gas-phase reaction Cu(guan) → Cu + guan, guan: N,N'-diisopropyl-2-dimethylamidoguanidinato / PBE0-D3(BJ) / shortest Cu-N distance to the leaving ligand in the reactant: 1.994 Å / longest Cu-N distance to the leaving ligand in the reactant: 1.997 Å / total Wiberg-Mayer bond order to the leaving ligand: 0.68 / Bader charge on the leaving ligand in the reactant: -0.55 e / electronic dissociation energy to unrelaxed fragments: 313 kJ/mol